r2SCAN+rVV10 shifted to the HSE06 gap run on TlAsO3 (space group R-3) finished: refractive index at 589 nm (across c) = 2.16, refractive index at 589 nm (along c) = 2.18
r2SCAN run on Nd2OSeF2 (space group P63/m) finished: mean Bader charge (Nd) = 2.19 e, mean Bader charge (O) = -1.39 e, mean Bader charge (Se) = -1.33 e, mean Bader charge (F) = -0.83 e
r2SCAN run on Pd3Rb2S4 (space group No. 69) finished: quadrupole coupling size (S) = 2.92 MHz, highest NQR line (S) = 1.50 MHz
r2SCAN run on Hf2Sc2Zr (space group No. 166) finished: nearest neighbours (Hf–Hf) = 3.08 Å, nearest neighbours (Sc–Sc) = 3.20 Å, nearest neighbours (Zr–Zr) = 3.20 Å